Calculations on H substituting for O in MgLa2GeO6 (space group R-3) (1 in 18) with optB88-vdW (remark: doubtful: it includes the strain energy of another functional's geometry) yield a substitution energy E_sub of 6.0 eV.
Calculations on a Ge atom occupying an O lattice site (Ge_O) in ilmenite CdSnO3 (1 out of 24) with SevenNet-l3i5 (machine-learned potential) yield a substitution energy E_sub of 5.5 eV.